DFT results

r²SCAN run on Mn10FeGe9N20 in I-4 finished: cell volume per atom = 11.7 Å³ per atom
r2SCAN+rVV10 run on Ag5PO4Se in No. 129 finished: cell volume per atom = 15.3 Å³ per atom
r²SCAN run on AlCa2SbO6(1 1 -3) slab in No. 14 finished: surface energy per unit area = 1.60 J m-2
r2SCAN+rVV10 run on SnTaS2 in P63/mmc finished: modulus of rigidity = 33 GPa, E-modulus = 89 GPa
r²SCAN run on Ni3SeS2 in No. 44 finished: RMS Fermi velocity v_F,rms = 3.51 10⁵ m/s, Drude plasma frequency for E ∥ a = 5.04 eV, ω_p (E ∥ b) = 2.57 eV, plasma frequency ω_p along c = 3.68 eV
r²SCAN run on Ta3Lu2N4 in No. 139 finished: mass density = 13.94 g/cm3, ΔE vs. competing phases = 158 meV per atom, crystal binding energy relative to isolated atoms = 7.16 eV/atom, total density of states (TDOS) at E_F = 0.28 per eV per atom
r²SCAN run on Zn3SiO5 in P21 finished: ΔE_f = -2.10 eV/atom
r2SCAN+rVV10 run on Nb4C3S2 in No. 164 finished: ΔE_f = -0.87 eV/atom